First-principles data

| Formula | Case | Theory | Remark | Result |
|---|---|---|---|---|
| clean InAs(110) surface | etch step COF2(g) → COF (on 1 As) + F (on 1 In) (COF2 breaking its C-F bond), 1.57 nm² surface cell | r²SCAN+rVV10 | the saddle covers only a later part of the step | Bader charge of the reacting In atom in the activated complex 0.84 e; Bader charge of the reacting As atom in the activated complex -0.47 e; Bader charge of the reacting C atom in the activated complex 1.74 e; Bader charge of the reacting F atom in the activated complex -0.66 e |
| F-covered bixbyite In2O3(111) with 3.4 F atoms per nm² | ligand transfer F* + SiBr4 → Br* + SiFBr3, which hands Br to a top In atom (originally bonded to 3 O and 3 F), 1.78 nm² surface cell | r²SCAN+rVV10 | - | Bader charge of the reacting In atom in the activated complex 2.01 e; Bader charge of the reacting F atom in the activated complex -0.87 e; Bader charge of the reacting Si atom in the activated complex 2.72 e; Bader charge of the reacting Br atom in the activated complex -0.58 e |